compound; symmetry; system; theory; remark; workfunction [eV]
Ba-Sr-Au compound BaSrAu4; P6/mmm; (11-20) slab, film 7.1 angstroms in thickness; TASK; doubtful; 2.5